{"compound": "O adsorbed on clean W(110), coverage 14.2 nm⁻²", "system": "simulation cell with a 0.85 nm² cross-section parallel to the surface", "method": "r²SCAN+rVV10", "remark": "from a provisional projection", "average ICOHP of the O-W bonds for added O coordinated to 3 W [eV]": -4.10, "⟨ICOBI⟩(O–W), added O, CN_W = 3": 0.51}